Simulation summary

| compound | symmetry | case | functional | result |
|---|---|---|---|---|
| La₂IrPd(010) slab | #38 | 3.9 Å thick | r2SCAN | workfunction 2.30 eV |
| CaNi₃Al₂ | #191 | neutral Al-on-Ni antisite, cell size N_atoms = 36 | r2SCAN | near-Fermi-level density of states (DOS, window half-width ≈ 0.4 eV) 0.453 states/eV per atom |
| Pd₅Au₂Ag | #55 | - | r2SCAN | near-Fermi-level density of states (DOS, window half-width ≈ 0.4 eV) 1.003 states/eV per atom |
| La2Y3LuO9 | P3m1 | neutral Y vacancy (site 2 of 3), 45-atom cell | r2SCAN+D3(BJ) | total magnetic moment per cell 3 Bohr magnetons; maximum spin magnetic moment on a single atom 0.338 Bohr magnetons |
| cotunnite HfO2 | Pnma | Cu substituting for Hf, 25% Cu | TASK | total magnetic moment per cell 1.056 Bohr magnetons; maximum spin magnetic moment on a single atom 0.426 Bohr magnetons |
| ZrSnS₄ | #4 | - | mBEEF | theoretical Eg (direct) 1.246 eV |
| KPtO6I | P312 | (11-20) surface, 5.2 Å film | HSE06 | theoretical Eg (direct) 2.834 eV |
| Mg₃V₂O₈ | #64 | Ca-for-Mg substitution (site 2 of 2), site fraction 1/6 | HSE06 | ΔE_sub -0.41 eV |
| CsNaTlBi | #160 | - | HSE06 | theoretical largest spacing between adjacent energy levels near the Fermi level 0.839 eV; theoretical energy separation between the highest filled and lowest empty states 0.839 eV |
| MnCoO₄ | #12 | free-standing 2D crystal, 3-layer | r2SCAN | maximum spin magnetic moment on a single atom 2.677 Bohr magnetons |
| Zr₂VCo₃ | #166 | - | AM05 | near-Fermi-level density of states (DOS, window half-width ≈ 0.4 eV) 1.026 states/eV per atom |
| IrCoNi₄Al₆ | #42 | Si-for-Al substitution (next to 6 Al, 2 Co, 2 Ir and 4 Ni), site fraction 1/12 | r2SCAN+SOC | near-Fermi-level density of states (DOS, window half-width ≈ 0.4 eV) 0.468 states/eV per atom |